Calculated properties

HSE06 on r²SCAN+rVV10 geometries run on HfO2 with the monoclinic P21/c structure and dual cation substitution by Ca (6.25%) and W (6.25%), stress-free, one quasi-random Hf28Ca2W2O64 cell (remark: not checked against measurements) finished: highest occupied level relative to that of the polar Pca2_1 phase, aligned at the anions = 0.01 eV, conduction band edge relative to that of the polar Pca21 phase, with levels aligned at the anions = -0.09 eV
HSE06 on r²SCAN+rVV10 geometries run on HfO2 in the tetragonal P42/nmc structure with Sc replacing 6.25% of the cations and H replacing 3.12% of the anions, stress-free, one quasi-random Hf30Sc2O62H2 cell (remark: not checked against measurements) finished: highest occupied level relative to that of the polar Pca2_1 phase, aligned at the anions = 0.14 eV, conduction band edge relative to that of the polar Pca21 phase, with levels aligned at the anions = 0.23 eV
HSE06 on r²SCAN+rVV10 geometries run on tetragonal Hf0.5Zr0.5O2:Al,Mo (P42/nmc, 12.5% Al and 6.25% Mo relative to all cations), stress-free, one quasi-random Hf13Zr13Al4Mo2O64 cell (remark: not checked against measurements; the tetragonal cell is distorted, and is tetragonal only on average) finished: highest occupied level relative to that of the polar Pca2_1 phase, aligned at the anions = -0.15 eV, conduction band edge relative to that of the polar Pca21 phase, with levels aligned at the anions = 0.27 eV
HSE06 on r²SCAN+rVV10 geometries run on HfO2 with the monoclinic P21/c structure and dual cation substitution by Sc (6.25%) and P (6.25%), stress-free, one quasi-random Hf28Sc2P2O64 cell (remark: not checked against measurements) finished: highest occupied level relative to that of the polar Pca2_1 phase, aligned at the anions = -0.06 eV, conduction band edge relative to that of the polar Pca21 phase, with levels aligned at the anions = -0.43 eV
HSE06 on r²SCAN+rVV10 geometries run on non-polar orthorhombic (Pbcn) Hf0.5Zr0.5O2 with N on 3.12% of the anion sites and F on 3.12% of the anion sites, stress-free, one quasi-random Hf16Zr16O60N2F2 cell (remark: not checked against measurements) finished: highest occupied level relative to that of the polar Pca2_1 phase, aligned at the anions = 0.12 eV, conduction band edge relative to that of the polar Pca21 phase, with levels aligned at the anions = 0.25 eV
HSE06 on r²SCAN+rVV10 geometries run on charge-compensated Mg-doped tetragonal Hf0.75Zr0.25O2 (P42/nmc) with Mg on 6.25% of cation sites and vacancies on 3.12% of O sites, stress-free, one quasi-random Hf23Zr7Mg2O62 cell (remark: not checked against measurements; the tetragonal cell is distorted, and is tetragonal only on average) finished: highest occupied level relative to that of the polar Pca2_1 phase, aligned at the anions = -0.11 eV, conduction band edge relative to that of the polar Pca21 phase, with levels aligned at the anions = 0.43 eV
HSE06 on r²SCAN+rVV10 geometries run on ZrO2 in the antipolar Pbca structure, dual-substituted on the cation sublattice with 3.12% Mg and 3.12% Mo, stress-free, one quasi-random Zr30MgMoO64 cell (remark: not checked against measurements) finished: highest occupied level relative to that of the polar Pca2_1 phase, aligned at the anions = -0.15 eV, conduction band edge relative to that of the polar Pca21 phase, with levels aligned at the anions = -0.03 eV
HSE06 on r²SCAN+rVV10 geometries run on P42/nmc-phase HfO2 with 3.12% Mg cation substitution, charge-compensated by vacancies on 1.56% of O sites, plus uncompensated vacancies on another 1.56% of O sites, stress-free, one quasi-random Hf31MgO62 cell (remark: not checked against measurements; the tetragonal cell is distorted, and is tetragonal only on average) finished: highest occupied level relative to that of the polar Pca2_1 phase, aligned at the anions = 0.54 eV, conduction band edge relative to that of the polar Pca21 phase, with levels aligned at the anions = 0.30 eV